Simulation summary

Within LDA, Al4SbAs3 (space group P-43m) (remark: doubtful) is found to have a static dielectric constant ε0 of 12.4.